Computed values

Task: estimate the r2SCAN meta-GGA result for P substituting for Al at the coincidence interface of Al3Sc(111) with Si-terminated 3C-SiC(111) (substituting for Al 3.6 Å from the interface plane, one solute atom per 1.16 nm², matched at 4:13 surface cells, rotated by 13.9°, SiC strained by 4.1% and 4.1%) (remark: not checked against measurements; an idealized interface, with no sites tried inside the SiC).
Answer: E_seg relative to a substitutional site in bulk Al3Sc (negative if bound) -0.29 eV